First-principles data

Formula, System, Theory, Remark, Result
4H-SiC(0001) surface with each topmost Si atom terminated by one H atom, "etch step (*C)SiH3 + H(g) → *C• + SiH4(g) (H• breaking the last Si-C back bond, from the Si side; once the site has reacted with 2 H2), cell area 0.98 nm²", rev-vdW-DF2//r2SCAN+rVV10, not checked against measurements; on the hexagonally stacked one of this polytype's two terraces, adsorption energy ΔE_ads of the unreacted species (more negative = more strongly bound) -0.08 eV
bare α-Al2O3(0001), "etch step *Al + *OH + HF(g) → *Al-F + H2O(g) (HF turning OH into H2O; once the site has reacted with 1 HF), 1.37 nm² cell", rev-vdW-DF2//r2SCAN+rVV10, not checked against measurements, "adsorption energy E_ads prior to reaction, with negative values for exothermic adsorption -0.68 eV; reaction energy from the separated reactants to the separated products, at the best site found -0.19 eV"
"hydroxylated monoclinic ZrO2(-111), with 2.3 terminal OH, 2.3 bridging OH and 2.3 H2O per nm²", "reaction O-H* + HfCl4 → O-HfCl3* + HCl (first ligand exchange), cell area 1.33 nm²", r2SCAN+rVV10, not checked against measurements; includes a rearrangement of the surface; other bonds change too, binding energy of the reactant to the surface (negative if bound) -2.93 eV
H-terminated Si(001)-(2×1) under +1.5% biaxial strain, "reaction SiH4(g) + H* → SiH3* + H2(g) (exchange with a surface group; the molecule's Si atom gives one of its own H atoms to the leaving group, and takes the surface's) at a surface Si atom, 2.44 nm² supercell", ωB97M-V//r2SCAN+rVV10, not checked against measurements, "E_ads of the unreacted molecule (negative = bound) -0.28 eV; reaction energy after desorption of the gaseous product, relative to the separated reactants -0.09 eV; energy change from separated reactants to products still adsorbed on the surface -0.13 eV; desorption energy of the volatile product 0.04 eV"
"Si0.5Ge0.5(001)-(2×1), clean surface", "reaction PH3(g) → PH2* + H* (dissociative adsorption) at the two atoms of one dimer (bare Si and bare Si), 2.46 nm² supercell", rev-vdW-DF2//r2SCAN+rVV10, not checked against measurements; one random arrangement of the alloy, E_ads of the unreacted molecule (negative = bound) -1.18 eV; E_rxn (product vs. separated reactants) -2.03 eV
(110)-oriented IrO2 with a clean surface, "etch step NF3(g) → F (on 1 Ir) + NF2 (on 1 Ir) (NF3 breaking its N-F bond), 1.20 nm² supercell", r2SCAN+rVV10, not checked against measurements, "adsorption energy E_ads prior to reaction, with negative values for exothermic adsorption -1.40 eV"
"silanol-terminated SiO2(101) in the α-cristobalite structure, α_OH = 4.9 OH/nm² (single silanols only)", "reaction O-SiMe3* + H → O-SiMe2* + CH4 (ligand's removal by a hydrogen atom; following O-H* + SiMe3(NMe2) → O-SiMe3* + HNMe2; the grafted Si is bonded to one O of the surface), 1.63 nm² supercell", ωB97M-V//r2SCAN+rVV10 with a CCSD(T) cluster correction, not checked against measurements, "E_ads of the unreacted molecule (negative = bound) -0.01 eV; reaction energy after desorption of the gaseous product, relative to the separated reactants -0.48 eV; energy change from separated reactants to products still adsorbed on the surface -0.70 eV; desorption energy of the volatile product 0.23 eV"
bare rutile TiO2(110), "etch step SF4(g) → F (on 1 Ti) + SF3 (on 1 O) (SF4 breaking its S-F bond), 1.15 nm² cell", HSE06-D3(BJ)//r2SCAN+rVV10, not checked against measurements; sensitive to the slab's thickness, "adsorption energy E_ads prior to reaction, with negative values for exothermic adsorption -0.78 eV; product energy with respect to the separated reactants -1.55 eV"
(-111) face of β-ZrF4, "ligand transfer F* + HCl → Cl* + HF, which hands Cl to a top Zr atom (originally bonded to 6 F), 1.80 nm² supercell", rev-vdW-DF2//r2SCAN+rVV10, not checked against measurements, "adsorption energy E_ads prior to reaction, with negative values for exothermic adsorption -0.33 eV; ΔE_r from isolated reactants to desorbed products 0.29 eV; reaction energy with products still adsorbed, relative to the separated reactants 0.15 eV; energy to desorb the gaseous product 0.14 eV"
Mo(110) with a half-monolayer (2×1) array of O adatoms in 3-fold hollow positions, "reaction AlMe3 → AlMe2* + Me* (dissociative adsorption), 1.12 nm² supercell", r2SCAN+rVV10, not checked against measurements, E_ads of the unreacted molecule (negative = bound) -1.52 eV; E_rxn (product vs. separated reactants) -2.71 eV
"Ge(100)-(2×1), with one H on each dimer atom", "etch step (*Ge)2(*GeH)GeH + N2O(g) → (*Ge)(*GeH)GeH-O-*Ge + N2(g) (N2O inserting O into the Ge-Ge back bond), 1.28 nm² cell", r2SCAN+rVV10, not checked against measurements, "adsorption energy E_ads prior to reaction, with negative values for exothermic adsorption -0.19 eV"
"H-passivated Si0.75Ge0.25(001)-2×1, except at the reaction site", "reaction Si2H6(g) → SiH3* + SiH3* (dissociative adsorption) at the two atoms of one dimer (bare Si and bare Si), 2.41 nm² supercell", rev-vdW-DF2//r2SCAN+rVV10, not checked against measurements; one random arrangement of the alloy, E_ads of the unreacted molecule (negative = bound) -0.41 eV; E_rxn (product vs. separated reactants) -2.48 eV
clean GaN(000-1)-(2×2) with Ga adatoms, "reaction N2H4(g) → N2H3* + H* (dissociative adsorption; N2H3 goes to the Ga adatom and H to the N rest atom) at an adatom and the nearest rest atom (bare Ga and bare N), 1.05 nm² supercell", RPBE//r2SCAN+rVV10, not checked against measurements, E_ads of the unreacted molecule (negative = bound) -1.08 eV; E_rxn (product vs. separated reactants) -2.25 eV
hydroxylated m-HfO2(-111) with 2.3 terminal and 2.3 bridging OH groups per nm², "reaction O-MoF5* + H2O → O-MoF4(OH)* + HF (co-reactant's ligand exchange; following O-H* + MoF6 → O-MoF5* + HF; the grafted Mo is bonded to two O of the surface), 1.31 nm² supercell", r2SCAN+rVV10, not checked against measurements; the reference surface relaxed to a lower form, "E_ads of the unreacted molecule (negative = bound) -1.47 eV; reaction energy after desorption of the gaseous product, relative to the separated reactants 0.28 eV; reaction energy at the most stable site found, from separated reactants to separated products 0.07 eV; energy change from separated reactants to products still adsorbed on the surface -0.43 eV; desorption energy of the volatile product 0.71 eV"
α-AlF3(01-12) + 1 AlF3, "ligand transfer F* + Sn(acac)2 → acac* + SnF(acac), which hands acac to the added Al atom (originally bonded to 5 F), 1.92 nm² supercell", r2SCAN+rVV10, not checked against measurements, "adsorption energy E_ads prior to reaction, with negative values for exothermic adsorption -0.70 eV; reaction energy with products still adsorbed, relative to the separated reactants -2.10 eV; reaction energy from the separated reactants to the separated products, in the surface's lowest form found -1.03 eV"
"hydroxylated β-Ga2O3(010), with 5.8 terminal OH and 5.8 bridging OH per nm²", "etch step HBr(g) → Br (on 1 Ga) + H (on 1 OH) (HBr splitting its H-Br bond, starting over Ga and O), cell area 1.37 nm²", RPBE//r2SCAN+rVV10, not checked against measurements, "adsorption energy ΔE_ads of the unreacted species (more negative = more strongly bound) 0.20 eV; energy of reaction (infinitely separated reactants to product) -0.32 eV; energy of the same dissociation (from the separated reactants to its lowest product found, which may be bonded otherwise than in the equation) -0.50 eV"
clean Si0.25Ge0.75(001)-(2×1) strained to Si (−3.0%), "reaction SiH2Cl2(g) → SiHCl2* + H* (dissociative adsorption) at the two atoms of one dimer (bare Si and bare Si), 2.36 nm² supercell", RPBE//r2SCAN+rVV10, not checked against measurements; one random arrangement of the alloy, E_ads of the unreacted molecule (negative = bound) 0.16 eV; E_rxn (product vs. separated reactants) -1.53 eV
(0001)-oriented beta-Si3N4 with surface concentrations of 6.0 NH2/nm2 and 6.0 NH/nm2, "reaction N-SiH(NMe2)2* + NH2 → N-Si(NMe2)2* + NH3 (hydrogen abstraction by a radical; following N-H* + SiH(NMe2)3 → N-SiH(NMe2)2* + HNMe2; the grafted Si is bonded to one NH of the surface), cell area 1.50 nm²", HSE06-D3(BJ)//r2SCAN+rVV10 with a ωB97M-V cluster correction, not checked against measurements; no other adsorption site was searched, binding energy of the reactant to the surface (negative if bound) -0.12 eV
"Pt(111), with a quarter layer of O in fcc hollows (2×2)", "reaction Ru(dmbd)(CO)3 → C9H9O3Ru* + H* (dissociative adsorption; dmbd = 2,3-dimethylbutadiene), 1.07 nm² supercell", r2SCAN+rVV10, not checked against measurements, E_ads of the unreacted molecule (negative = bound) -1.73 eV
clean (110) surface of GaP, "reaction Mg(C5H5)2(g) → MgC5H5* + C5H5* (dissociative adsorption; MgC5H5 goes to the P atom and C5H5 to the Ga atom) at two bonded surface atoms (bare Ga and bare P), 1.25 nm² supercell", RPBE//r2SCAN+rVV10, not checked against measurements, E_ads of the unreacted molecule (negative = bound) 0.23 eV; E_rxn (product vs. separated reactants) 0.67 eV
bare bixbyite In2O3(111), "ligand transfer O* + BF3 → O-BF2* + F*, which hands F to a top In atom (originally bonded to 5 O), 1.78 nm² cell", ωB97M-V//r2SCAN+rVV10, not checked against measurements, "adsorption energy E_ads prior to reaction, with negative values for exothermic adsorption -2.00 eV"